Simulation summary

According to DFT-r2SCAN, TlZnGaO₄ (R3m) has an energy above hull of 41 meV/atom, a cohesive energy of 4.02 eV/atom, a density of 7.83 g/cm³ and a formation energy with spin-orbit coupling of -1.464 eV/atom.